Computed values

compound, space group, case, method, remark, 1D anharmonic fundamental frequency along this mode [cm⁻¹], anharmonic wavenumber of the first overtone [cm⁻¹], anharmonic fundamental wavenumber with deuterium substituted for hydrogen [cm⁻¹], anharmonicity-corrected H/D isotopic wavenumber ratio, (ν_anh − ν_harm)/ν_harm [%]
cubic BAs, "F-43m, no. 216", "V_B–H_i, charge 0, C3v symmetry, local vibrational mode: the highest of 2, mainly a stretch of As-H", r²SCAN, the curve has a second well; the neighbours' giving way would lower it by roughly 1%, 1904, 3509, 1407, 1.353, -10.8
alpha-SnO, "P4/nmm, no. 129", "F_O–H_i, charge +2, C1 symmetry, local vibrational mode: the highest of 3, mainly a stretch of O-H", r²SCAN, the neighbours' giving way would lower it by roughly 2%, 3073, 5843, 2294, 1.339, -8.1
diamond (C), -, "Sn_C–H_i, charge +1, nearly C3v symmetry, local vibrational mode: the highest of 2, mainly a stretch of C-H", r²SCAN, -, 3082, 5890, 2311, 1.334, -7.3